Simulation summary

An O atom (bonded to 3 In and 1 Ga at 1.91 to 2.23 Å) in melt-quenched amorphous InGaZnO4 (quench rate 3 K/ps) (defect-free, melt-quenched sample 2) was studied in HSE06 on r2SCAN geometries (remark: such values missed their lab check; a learned potential made the glass), where its ¹⁷O quadrupole coupling C_Q (eQV_zz/h) equals -2.42 MHz.